First-principles data

tetragonal Zr<sub>2</sub>NiPtGe<sub>2</sub> in P-4m2, (1+1) SL by PBEsol -> hole effective mass (harmonic mean over directions) 0.480 m₀, shear modulus (VRH average) 73.93 GPa, Young's modulus E in the Hill approximation 191.2 GPa